Simulation summary

Ca2TaWO6 in R3
functional: r²SCAN+U shifted to the HSE06 gap
theoretical offset of the absorption onset above the band gap: 0.25 eV
E_onset (direct absorption, α = 10/μm): 2.42 eV
direct absorption coefficient at 589 nm: 0.42 per μm
ideal solar conversion efficiency of a 0.5 micron thick PV cell without phonon-assisted absorption: 16.3 %

BiSbSe3 in Pnma
functional: r²SCAN+rVV10 shifted to the HSE06 gap
theoretical offset of the absorption onset above the band gap: 0.18 eV
E_onset (direct absorption, α = 10/μm): 1.90 eV
direct absorption coefficient at 589 nm: 19 per μm
ideal solar conversion efficiency of a 0.5 micron thick PV cell without phonon-assisted absorption: 28.0 %

Na3LaP2 in P-3m1
functional: r²SCAN shifted to the HSE06 gap
theoretical offset of the absorption onset above the band gap: 0.55 eV
E_onset (direct absorption, α = 10/μm): 2.30 eV
direct absorption coefficient at 589 nm: 0.00 per μm
ideal solar conversion efficiency of a 0.5 micron thick PV cell without phonon-assisted absorption: 13.2 %

C18H12Br5Fe2N6S6 in No. 146
functional: r²SCAN+rVV10 shifted to the HSE06 gap
theoretical offset of the absorption onset above the band gap: 0.00 eV
E_onset (direct absorption, α = 10/μm): 3.94 eV
direct absorption coefficient at 589 nm: 0.00 per μm
ideal solar conversion efficiency of a 0.5 micron thick PV cell without phonon-assisted absorption: 5.6 %

Ca3EuN2I2 in P3m1
functional: r²SCAN shifted to the HSE06 gap
theoretical offset of the absorption onset above the band gap: 0.08 eV
E_onset (direct absorption, α = 10/μm): 1.77 eV
direct absorption coefficient at 589 nm: 10 per μm
ideal solar conversion efficiency of a 0.5 micron thick PV cell without phonon-assisted absorption: 26.7 %

Cu2SiTe3 in No. 43
functional: r²SCAN+rVV10 shifted to the HSE06 gap
theoretical offset of the absorption onset above the band gap: 0.13 eV
E_onset (direct absorption, α = 10/μm): 1.53 eV
direct absorption coefficient at 589 nm: 20 per μm
ideal solar conversion efficiency of a 0.5 micron thick PV cell without phonon-assisted absorption: 25.0 %

Rb2ZnSiTe4 in I-42m
functional: r²SCAN+rVV10 shifted to the HSE06 gap
theoretical offset of the absorption onset above the band gap: 0.74 eV
E_onset (direct absorption, α = 10/μm): 2.86 eV
direct absorption coefficient at 589 nm: 0.00 per μm
ideal solar conversion efficiency of a 0.5 micron thick PV cell without phonon-assisted absorption: 8.9 %

Rb2Eu2SbAs in No. 99
functional: r²SCAN+rVV10 shifted to the HSE06 gap
theoretical offset of the absorption onset above the band gap: 0.08 eV
E_onset (direct absorption, α = 10/μm): 1.62 eV
direct absorption coefficient at 589 nm: 9.9 per μm
ideal solar conversion efficiency of a 0.5 micron thick PV cell without phonon-assisted absorption: 29.9 %

Er2CF2 in No. 164
functional: r²SCAN shifted to the HSE06 gap
remark: 4f levels left out
theoretical offset of the absorption onset above the band gap: 0.22 eV
E_onset (direct absorption, α = 10/μm): 2.33 eV
direct absorption coefficient at 589 nm: 0.00 per μm
ideal solar conversion efficiency of a 0.5 micron thick PV cell without phonon-assisted absorption: 16.3 %

CdSe in P63mc
functional: r²SCAN+rVV10 shifted to the HSE06 gap
theoretical offset of the absorption onset above the band gap: 0.03 eV
E_onset (direct absorption, α = 10/μm): 2.98 eV
direct absorption coefficient at 589 nm: 5.5 per μm
ideal solar conversion efficiency of a 0.5 micron thick PV cell without phonon-assisted absorption: 29.8 %

ThPuCl6 in R-3
functional: r²SCAN+rVV10 shifted to the HSE06 gap
theoretical offset of the absorption onset above the band gap: 0.04 eV
E_onset (direct absorption, α = 10/μm): 1.46 eV
direct absorption coefficient at 589 nm: 13 per μm
ideal solar conversion efficiency of a 0.5 micron thick PV cell without phonon-assisted absorption: 32.4 %

Fr3Ag3Bi2 in No. 166
functional: r²SCAN+rVV10 shifted to the HSE06 gap
theoretical offset of the absorption onset above the band gap: 0.42 eV
E_onset (direct absorption, α = 10/μm): 2.11 eV
direct absorption coefficient at 589 nm: 9.4 per μm
ideal solar conversion efficiency of a 0.5 micron thick PV cell without phonon-assisted absorption: 18.9 %